First-principles data

Within DFT-PBEsol, trigonal InBNP (P3m1, No. 156) is found to have a softest optical mode frequency at q = 0 (negative if unstable) of 128.0 cm-1.

Within PET-OMat-S (machine-learned potential), tetragonal K2ZrWO6 (P4/mmm, No. 123) is found to have a softest optical mode frequency at q = 0 (negative if unstable) of -111.8 cm-1.

tetragonal Cu2NiO3 (P42/mmc, No. 131) was studied in DFT (LDA), where its softest optical mode frequency at q = 0 (negative if unstable) equals 12.19 cm-1.

Ga3Al3As5Sb (P3m1) (+2% biaxial strain in the (0001) plane) was studied in DFT-PBEsol, where its softest optical mode frequency at q = 0 (negative if unstable) equals 37.17 cm-1.

tetragonal HfSiO4 (I41md, No. 109) (using the GeSiO4 cell parameters) was studied in DFT (LDA), where its softest optical mode frequency at q = 0 (negative if unstable) equals -153.7 cm-1, its average electronic part of the relative permittivity equals 4.275, its long-wavelength index of refraction (isotropic average) equals 2.067 and its double refraction (n_e − n_o) equals 0.040. Experimentally, unstrained HfSiO4 (phase not stated) has an electronic permittivity of 3.8.

Within DFT-PBE, InAlN2 (R-3m) is found to have a softest optical mode frequency at q = 0 (negative if unstable) of 176.5 cm-1 and an average electronic part of the relative permittivity of 7.576.

Within DFT (r2SCAN), zinc-blende InP (F-43m) (+3% biaxial strain in the (001) plane) is found to have a softest optical mode frequency at q = 0 (negative if unstable) of 280.8 cm-1.

Within PET-OMAD-S+D3(BJ) (machine-learned potential), monoclinic HfSi7C8 (Pm, No. 6) is found to have a softest optical mode frequency at q = 0 (negative if unstable) of 92.21 cm-1.

Within DFT (r2SCAN), orthorhombic Y2Ga3N5 (Immm, No. 71) is found to have a softest optical mode frequency at q = 0 (negative if unstable) of -333.3 cm-1.

Within vdW-DF2, hexagonal TiPBr (P-6m2, No. 187) (+0.75% (0001) biaxial strain) is found to have a softest optical mode frequency at q = 0 (negative if unstable) of 14.79 cm-1.

Within PBE+D3, rhombohedral Li7Au2N3 (R-3m, No. 166) is found to have a softest optical mode frequency at q = 0 (negative if unstable) of -210.3 cm-1.

SnSiO4 (Cmmm) (-2% biaxial strain in the (001) plane) was studied in DFT-PBE, where its softest optical mode frequency at q = 0 (negative if unstable) equals 130.6 cm-1 and its average electronic part of the relative permittivity equals 4.120.